First-principles data

| crystal | space group | system | theory | calculated smallest direct gap [eV] |
|---|---|---|---|---|
| tetragonal Mg2CdO3 | P4_2/mmc | lattice parameters set to Mg2ZnO3 values | DFT-HSE06 | 2.929 |